Calculated properties

Calculations on monoclinic NaAl(PO₄)F [C2/c] with HSE06 yield a computed min. direct gap of 7.84 eV.

Calculations on Bi2AsS2 [C2/m] with HSE06 yield a computed min. direct gap of 0.68 eV.